Calculated properties

## thermal ALD of ScSi on Sc/Si-terminated ScSi(010) (axes c < a < b) from Sc(MeCp)3, then SiH2I2, doses: 10 Pa for 2 s then 100 Pa for 10 s, with 5 s purges
a mean-field microkinetic model on optB88-vdW//rev-vdW-DF2 (worse than guessing on published processes) results
remark: this model missed its lab check; the model has no silicide that is richer in Si; growth from the precursor alone may be false; the precursor already loosens a ligand as it lands; the model has no sink for the precursor's carbon, so any that stays limits growth; some by-products' volatility is assumed; no growth of ScSi, with solid SiC favoured; that may be false, as this functional puts deposition too far uphill
net Sc GPC at 200 °C: 0.00 atoms/nm²
net Sc GPC at 300 °C: 0.064 atoms/nm²
net Sc GPC at 400 °C: 0.11 atoms/nm²